fluorine transfer from adsorbed Al(N(CH₃)₂)F to the Al-terminated NiAl(100) surface leaving adsorbed Al(N(CH₃)₂) by r2SCAN+rVV10//rev-vdW-DF2 (remark: the same calculation in rev-vdW-DF2 missed its lab check) -> energy barrier for the surface reaction from the adsorbed initial state 0.61 eV
the reaction Ti(N(CH3)2)2Cl2* → Ti(CH3NCH2)(N(CH3)2)Cl2* + H* on Si-terminated C54-TiSi2(111) precovered with 7.3 CH3 per nm², 1.36 nm² cell by harmonic transition-state theory on r2SCAN+rVV10//rev-vdW-DF2 (remark: the same calculation in rev-vdW-DF2 missed its lab check on clean surfaces' barriers; the layer has a lower arrangement that the search missed; the surface itself rearranges; counts from the reactant's rearranged layer; may include a further rebuilding of the surface; may be too fast, as any rise to the separated fragments isn't counted) -> log10 of the unblocked reaction probability per gas-surface encounter at 300 °C (no blocking by the layer) -15.1
polar orthorhombic (Pca21) HfO₂ with La on 6.25% of the cation sites and V on 6.25% of the cation sites, at zero stress, one Hf₂₈La₂V₂O₆₄ SQS realization, spatially uniform switching, roles of polar and spacer layers exchanged by DFT (PBEsol) (remark: the same calculation in r2SCAN+rVV10 missed its lab check; another path to the same state is lower; real films switch at far lower fields) -> intrinsic switching field from the maximum slope of the energy path, forward 8.8 MV/cm, theoretical intrinsic coercivity from the steepest slope of the polarization-reversal path, backward 9.3 MV/cm
SiO₂(101) surface (α-cristobalite) bearing 4.9 OH/nm² as single silanols, reaction O-GaEt2* + O3 → O-GaEt(CH2CH2-OOOH)* (oxidant's insertion; following O-H* + GaEt3 → O-GaEt2* + C2H6; the grafted Ga is bonded to one O and one OH of the surface), cell cross-section 1.63 nm² parallel to the surface by RPBE//r2SCAN+rVV10 (remark: not checked against measurements; a higher saddle may lie on the way; a lower path may exist; an electron probably moves on adsorption; one determinant describes ozone poorly; the surface has already gained unpaired spins) -> activation energy with respect to the adsorbed reactant 0.81 eV
a-InGaO (In:Ga = 1:1), Ga atom (bonded to 4 O; to 5 O without the defect; 2.31 Å from the defect) at an O vacancy (charge +2; the missing O was bonded to 3 In and 1 Ga; nearest metals In at 2.0 Å, In at 2.1 Å, Ga at 2.3 Å, In at 2.5 Å and Ga at 3.3 Å) by LAK on r2SCAN geometries (remark: such values missed their lab check; a learned potential made the glass) -> nuclear quadrupole coupling constant C_Q of ⁷¹Ga 31.2 MHz
F-terminated monoclinic HfO₂(001) (7.6 bridging F/nm²), intact adsorbed EtSH, surface coverage 0.95 nm⁻² by r2SCAN on r2SCAN+rVV10 geometries (remark: one of several forms of this termination; the surface is metastable, as it has a lower form) -> vacuum level with the adsorbate relative to that of the adsorbate-free surface -0.65 eV
NbN (Fm3̄m), tensile axis [111], superimposed isotropic tension held at 2 GPa, remaining stresses relaxed, with the hydrostatically expanded crystal as the stress and strain reference by r2SCAN meta-GGA (remark: in r2SCAN the structure is unstable, or nearly so, even before it's strained) -> dilatation at 45% applied strain in tension 21.3 %, dilatation at 47.5% applied strain in tension 23.1 %, dilatation at 50% applied strain in tension 24.9 %, dilatation at 52.5% applied strain in tension 26.6 %, dilatation at 55% applied strain in tension 28.5 %, dilatation at 57.5% applied strain in tension 30.3 %
single cobalt adatom at a close-packed step of Au(100) by r2SCAN+rVV10 -> distance to the nearest Au atom at the step's foot 2.55 angstrom, Bader charge at the foot of the step 0.56 e, magnitude of the Hirshfeld spin moment at the step's foot 2.15 μ_B
GaN, cadmium-silicon pair (Cd_{Ga}–Si_{Ga}), charge +1, spin 1/2, about C1 symmetry, nucleus: N with 3 Ga at 1.90 to 1.93 Å and 1 Cd at 2.13 Å, 3.53 Å from the atom with the most spin by DD-PBE0 on HSE06 geometries -> isotropic hyperfine parameter A_iso of ¹⁴N 2.19 MHz, dipolar hyperfine coupling T of ¹⁴N (A∥ = A_iso + 2T) 4.03 MHz, e²Qq/h (¹⁴N) 0.61 MHz, integrated spin magnetization in the atom's Voronoi volume 0.076 electrons
hexagonal La₂O₃, yttrium-oxygen pair (Y_{La}–Oᵢ), charge state -2, at the O site coordinated by 4 La at 2.37–2.45 Å by r2SCAN meta-GGA (remark: such values missed their lab check, which had only other elements) -> La 3d initial-state CLS (binding-energy scale, perfect-crystal reference) of one atom at a distance of 4.3 Å from the defect centre -0.43 eV, La 3d initial-state CLS (binding-energy scale, perfect-crystal reference) of one atom at a distance of 5.5 Å from the defect centre -0.46 eV, La 3d initial-state CLS (binding-energy scale, perfect-crystal reference) of one atom at a distance of 5.6 Å from the defect centre -0.28 eV, La 3d initial-state CLS (binding-energy scale, perfect-crystal reference) of one atom at a distance of 6.1 Å from the defect centre -0.39 eV
F adsorbed on clean Ag(100), coverage 3.0 nm⁻², removal of one surface atom as Ag(g), simulation cell with a 1.33 nm² cross-section parallel to the surface by r2SCAN+rVV10 (remark: not checked against measurements; an upper bound) -> removal energy at the easiest site found, with any ligands taken from the surface 3.60 eV
4H-SiC (P63mc), Al on Si's site next to a vacancy of C, in its lowest form at each charge by DD-r2SCAN (remark: its two charges lie on unlike sites or axes; not checked against measurements) -> E(+/0) - E_VBM 2.11 eV, linear pressure coefficient of ε(+1/0) − E_VBM -3 meV/GPa, pressure dependence of the (+1/0) level depth below E_C, d(E_C − E_T)/dP 6 meV/GPa
gas-phase reaction between TiI₄ and SiHCl yielding the insertion product Ti(SiHClI)I₃ by r2SCAN-D4//ωB97X-D3(BJ) (remark: the same calculation in ωB97M-V missed its lab check on transition metals' reaction enthalpies) -> ΔH of reaction at 298 K -124.1 kJ/mol
the gas-phase protolysis TiCp(OH)2Cl + H2O → TiCp(OH)3 + HCl by ωB97M-V//ωB97X-D3(BJ) -> κ_Eck at 100 °C for the highest-lying TS 1, κ_Eck at 200 °C for the highest-lying TS 1, κ_Eck at 300 °C for the highest-lying TS 1, κ_Eck at 400 °C for the highest-lying TS 1
In_W in a-W₄N, average over sites by PBEsol on r2SCAN geometries (remark: not checked against measurements; a learned potential made the glass; only 1 site gave a value; sites were chosen for an easy hop of the host's atom) -> migration barrier into a neighboring W vacancy 0.29 eV, excess activation energy of vacancy-mediated hopping over W's own (hop barrier difference less vacancy binding) -1.67 eV
Al(CH₃)₂Cl* dissociation to Al(CH₃)₂* and Cl* on the Al/Co-terminated CoAl(110) surface at a preadsorbed CH₂CHCH₂ coverage of 3.3 nm⁻², 0.91 nm² of surface per periodic cell by r2SCAN+rVV10//rev-vdW-DF2 (remark: the same calculation in rev-vdW-DF2 missed its lab check on clean surfaces' barriers; the barrier may be too high, as the path starts above the reactants' lowest state; the layer rearranges into a higher form than its reference, and a lower one may exist; no saddle, and the path may rise further; the slab's lower magnetic state isn't used) -> maximum energy along the proposed reaction path, relative to the adsorbed reactant 0.58 eV, peak energy of the proposed reaction pathway with respect to the gaseous reactant -1.25 eV
bixbyite In2O3 (Ia-3), Tc on In's site, charge +1, spin 3/2, on the In site with 6 O at a mean 2.18 Å, about S6 symmetry by r2SCAN on HSE06 geometries -> total indium spin population 0.09 electrons, total oxygen spin population 0.51 electrons, total technetium spin population 2.41 electrons
elementary step cyclo[C(CH₂CH₃)(SiI₂)CHCHCHCH]* → (EtCp)* + SiI₂* on Ni/Si-terminated (010) NiSi in the b < a < c axis convention by optB88-vdW//rev-vdW-DF2 (remark: not checked against measurements) -> energy of reaction with all species adsorbed separately -0.44 eV
GeSe₂ glass, one He atom, lowest-energy site in one cell, centered 3.45 Å from the nearest atom of the pristine glass, shortest contact He–Se 3.47 Å by r2SCAN+rVV10 (remark: not checked against measurements; a learned potential made the glass) -> binding energy of the dissolved species in the host (free gas as zero, negative if bound) -0.02 eV, E_sol(with ZPE) − E_sol(without ZPE) 0.02 eV
aqueous deprotonation step [Ru(C₁₀H₁₂N₂O₈)(H₂O)]⁻ → [Ru(C₁₀H₁₂N₂O₈)(OH)]²⁻ + H⁺, ligand, in any protonation state: ethylenediaminetetraacetate by LC-ωPBE-D3(BJ)/SMD//B3LYP-D4 with no outer waters and a literature proton hydration energy (remark: the same calculation in ωB97M-V/SMD missed its lab check; the method's mean absolute error on like measurements is 4.1 log units) -> pKa (25 °C) 11.9
AlN, nickel incorporated on the aluminum sublattice, charge state -2, 1 unpaired electron, free-carrier scattering neglected, directionally averaged by r2SCAN + T-matrix and Boltzmann transport (remark: this method missed its lab check on dopants that give free carriers; the defect's scattering is probably a little low; leaves out scattering by the defect's spin or reorientation) -> defect concentration giving Δκ_L/κ_L,0 = −10% at room temperature 3e+18 per cm³, defect concentration giving Δκ_L/κ_L,0 = −50% at room temperature 5e+19 per cm³
Re at the coincidence interface of Mo(110) with two sheets of graphene, interfacial area of 1.12 nm² per solute, 16:22 surface-cell matching, rotated 6.2°, strains of -0.1% and -2.6% applied to the graphene by rev-vdW-DF2 (remark: not checked against measurements; an idealized interface, with no sites tried inside the graphene) -> minimum segregation energy over all sites, relative to a substitutional site in bulk Mo (negative if bound) -0.04 eV
a-GaZnO (Ga:Zn = 2:1), O atom (bonded to 3 Ga; 2.82 Å from the defect) at an O vacancy with one H 3.4 Å away (charge +1; as H on metal; the missing O was bonded to 2 Ga and 1 Zn; the metals nearest to the vacant site are Ga at 1.7 Å, Ga at 2.0 Å, Zn at 2.1 Å, Ga at 3.3 Å and Zn at 3.4 Å) by LAK on r2SCAN geometries (remark: such values missed their lab check; a learned potential made the glass) -> ¹⁷O C_Q 5.00 MHz
clean Cu₂O(111), Cl atom (in Cl3Si; bonded to Si; one of 2 alike) of reacted SiCl4 (split into Cl3Si (on Cu and O) and Cl (on Cu)), surface coverage 0.81 nm⁻² by r2SCAN ΔSCF on r2SCAN+rVV10 geometries (remark: not checked against measurements; another termination may be more stable; the surface is metastable, as it has a lower form; includes a rearrangement of the slab; other products may be lower) -> initial-state contribution to the Cl 2p3/2 core-level shift relative to Cl bonded to Si in gas-phase SiCl₄ 0.41 eV
the first transition state in the aqueous cleavage of the Si-O bond of Si(OSiH3)(OH)2-OSiH3 (a cluster model of SiO2) by H3PO4, no further explicit waters, etchant at 1 mol/L, associative path; at this point: Si-O forms and H transfer by ωB97M-V/SMD//B3LYP-D4 -> WBI of the Si–O bond to the leaving group 0.52, q_IAO(central Si) 1.88 e, IAO atomic charge on the departing O atom -0.86 e, Wiberg bond index (WBI) for the incipient Si–O bond 0.46
rutile GeO2 (P42/mnm), Zn on Ge's site, net spin 2 μB at charge 0 and 1 μB at charge -1, in a metastable form at charge 0 by HSE06 hybrid DFT (remark: such values missed their lab check) -> effective mode energy in charge state 0, one-dimensional 0/-1 configuration coordinate 36 meV, energy released on relaxing charge state -1 from the equilibrium geometry of charge state 0 to its own 0.88 eV, S_HR in charge state -1, from the geometry of charge state 0 19, effective mode energy in charge state -1, one-dimensional 0/-1 configuration coordinate 37 meV, emission linewidth at 0 K for electron capture by the 0 charge state 0.49 eV
Ru interstitial in a-In₂O₃, charge state q = 0, lowest-energy site per supercell, averaged over supercells by r2SCAN+rVV10 on r2SCAN geometries (remark: not checked against measurements; a learned potential made the glass; charge or spin leaves the guest in some cells) -> formation energy in the Ru-rich limit (bulk Ru reference) 0.52 eV
a-InGaZnO (In:Ga:Zn = 1:3:2), Ga atom (bonded to 4 O; 3.88 Å from the defect) at interstitial H (charge +1; as a hydroxyl; nearest metals Ga at 2.3 Å, Ga at 2.4 Å, Zn at 2.5 Å, Zn at 2.9 Å and Ga at 3.1 Å) by HSE06 on r2SCAN geometries (remark: such values missed their lab check; a learned potential made the glass; includes a lasting rearrangement of the glass) -> nuclear quadrupole coupling constant C_Q of ⁷¹Ga 13.9 MHz
hydroxylated α-Al₂O₃(0001) (15.3 bridging OH/nm²), band of the O-C stretch of CH3 bonded to O (2 modes per cell) at the reacting site after the step O-H* + SiPh(OMe)3 → O-SiPh(OMe)2* + MeOH, cell covering 1.4 square nanometres by DFT (PBEsol) (remark: not checked against measurements; the product may have lower forms; rough, from few k-points) -> IR band intensity per simulation cell (sum over both field directions parallel to the surface) 370 km/mol
Mo₃Si (Pm3̄n), antimony incorporated on the molybdenum sublattice, Δμ_i ≤ 0 and vacancy E_f ≥ 0 as the only bounds on the rich limits, no limits from other compounds by r2SCAN meta-GGA (remark: not checked against measurements) -> Sb impurity formation energy in the Mo-rich limit, referenced to bulk Sb 3.69 eV, Sb impurity formation energy in the Si-rich limit, referenced to bulk Sb 3.25 eV
gaseous AlCl2(NEtMe), name: dichloro(ethylmethylamido)aluminium by binary-encounter-Bethe (BEB) theory on G0W0 levels//ωB97X-D3(BJ) (remark: not checked against measurements) -> position of the maximum in the electron ionisation cross-section 70 eV
bare Co(0001), Mo atom (in C5MoO5; bonded to 5 C, and to 3 Co of the surface) of the adsorbed product of the step Mo(CO)6 → Mo(CO)5* + CO*, coverage 1.19 per nm² by r2SCAN ΔSCF on r2SCAN+rVV10 geometries (remark: not checked against measurements; the product may have lower forms; less sure for a transition metal in a compound) -> Mo 3d5/2 core-level shift vs. Mo bonded to 6 C in gaseous molybdenum hexacarbonyl (adsorbate-free surface work function added) -2.17 eV, initial-state part of the Mo 3d5/2 shift (relative to Mo bonded to 6 C in gaseous hexacarbonylmolybdenum, after adding the adsorbate-free surface's work function) 0.33 eV, final-state (screening) part of the Mo 3d5/2 shift (relative to Mo bonded to 6 C in gaseous hexacarbonylmolybdenum, after adding the adsorbate-free surface's work function) -2.50 eV